Computed values

MACE-MPA-0+D3(BJ) (machine-learned potential) predicts that Mg4ZrTiO8 (C2/m) (+3% uniaxial strain along [001]) has a volume of 11.5 Å³ per atom.